Simulation summary

In-doped wurtzite AlN with In on 4.17% of cation sites, fully relaxed, single Al46In2N48 SQS by HSE06 on r²SCAN+rVV10 geometries (remark: this method missed its lab check) → theoretical energy gap (counting any defect levels) 5.19 eV
polar Pca2₁ phase of HfO2 with 3.12 cat.% Ca and compensating vacancies on 1.56% of O sites, mechanically free, single SQS configuration Hf31CaO63, uniform polarization flip, spacer layers turn polar and polar layers turn into spacers by HSE06 on r²SCAN+rVV10 geometries (remark: another path to the same state is lower) → theoretical energy gap (at the transition state) 5.33 eV
Y-doped wurtzite Al0.67Sc0.33N with Y on 16.7% of cation sites, (0001) film, εxx = εyy = 0%, single SQS cell (Al24Sc16Y8N48) by HSE06 on r²SCAN+rVV10 geometries (remark: this method missed its lab check) → theoretical energy gap (counting any defect levels) 3.97 eV
Sr-deficient SrHfO3 perovskite (1 Sr vacancy and 2 H on interstitial sites per 8 f.u.), lowest-energy configuration found, zero stress, space group Pm by DD-PBE0 on r²SCAN+rVV10 geometries (remark: not checked against measurements) → theoretical energy gap 6.15 eV